DFT results

Crystal & Case & Method & Remark & Result \\
\hline
β-Si3N4(0001) with 6.0 NH2 and 6.0 NH per nm² & Cl atom (in Cl2H3N2Si; bonded to Si; one of 2 alike) of the adsorbed product of the step N-SiCl3* + N2H4 → N-SiCl2(NHNH2)* + HCl (earlier: SiCl4 binds at N-H and loses Cl as HCl), coverage 0.67 per nm² & r2SCAN on r2SCAN+rVV10 geometries & the product may have lower forms & Bader effective charge of chlorine in the ground state -0.78 e; Cl Bader charge (core-hole state, incl. hole charge) 0.01 e; Bader electrons gained by the adsorbate upon core-hole creation (overestimates the charge transfer) 0.13; max–min spread in initial-state Cl 2p3/2 chemical shifts among like atoms 0.15 eV \\
hydroxylated anatase TiO$_{2}$ (001) facet with 4.7 singly coordinated OH groups per nm² & Cl atom (bonded to Zr) of intact adsorbed ZrCl4, 0.78 nm⁻² coverage & r2SCAN on r2SCAN+rVV10 geometries & the real surface's full reconstruction is left out & Bader effective charge of chlorine in the ground state -0.61 e; Cl Bader charge (core-hole state, incl. hole charge) 0.08 e; Bader electrons gained by the adsorbate upon core-hole creation (overestimates the charge transfer) 0.30 \\